When NZP-type CsHf2P3O12 is calculated with GLLB-SC, the calculated minimum direct gap minus fundamental gap from GLLB-SC is 0.00 eV.

When CdMg2Se3 (Cc) is calculated with GLLB-SC, the calculated minimum direct gap minus fundamental gap from GLLB-SC is 0.00 eV.

We ran GLLB-SC on K16Na16SnO48Te15 (P3) and found that its calculated minimum direct gap minus fundamental gap from GLLB-SC is 0.00 eV.

We ran GLLB-SC on Ti(CO3)2 (Pa-3) and found that its calculated minimum direct gap minus fundamental gap from GLLB-SC is 0.00 eV.